DFT results

## lithium calcium aluminum fluoride (space group P-31c)
LDA results
remark: doubtful
hole effective mass (harmonic mean over directions): 7.274 mₑ

## ordered Sr0.5Ca0.5SnO3 (space group Imm2)
r2SCAN results
remark: doubtful
hole effective mass (harmonic mean over directions): 1.895 mₑ

## tantala (space group Cmmm), under biaxial strain of +2% in the (100) plane
PBEsol results
remark: doubtful
hole effective mass (harmonic mean over directions): 2.289 mₑ

## Ba2PTaS6 (space group R-3)
PBE results
hole effective mass (harmonic mean over directions): 0.183 mₑ

## rock-salt magnesium oxide, under biaxial strain of -2.4% in the (001) plane
PBE results
hole effective mass (harmonic mean over directions): 0.913 mₑ
E_strain: 11.90 meV/atom
direction-averaged in-plane stress σ_ip (positive for tension): -8.575 GPa

## NbVO5 (space group Cm), +6.75% shear, axes [010] and [100]
PBE+U results
hole effective mass (harmonic mean over directions): 2.067 mₑ
E_strain: 4.569 meV/atom
shearing stress: 1.641 GPa

## ordered Ba0.5Sr0.5PbO3 (space group Pmma), Pmma chemical order, 67% hetero-pairs
r2SCAN results
remark: doubtful
hole effective mass (harmonic mean over directions): 0.759 mₑ

## Ga2AlAs3 (space group Imm2), ε_[010] = -0.8%, uniaxial
PBE+D3 results
hole effective mass (harmonic mean over directions): 0.117 mₑ
E_strain: 0.512 meV/atom
σ (uniaxial, tension positive): -0.879 GPa

## YAgSTe (space group Pmm2), under biaxial strain of -1% in the (001) plane
PBEsol results
remark: doubtful: the gap is so narrow that the bands may be inverted
hole effective mass (harmonic mean over directions): 0.719 mₑ

## ordered Ge0.5Si2.5N4 (space group Pm), under biaxial strain of -1.5% in the (001) plane
PBE+D3(BJ) results
hole effective mass (harmonic mean over directions): 1.114 mₑ

## Ga2InP3 (space group P3m1), -0.75% biaxial strain in the (0001) plane
GLLB-SC results
hole effective mass (harmonic mean over directions): 0.254 mₑ

## YGaN2 (space group P3m1)
revPBE results
remark: doubtful
hole effective mass (harmonic mean over directions): 1.753 mₑ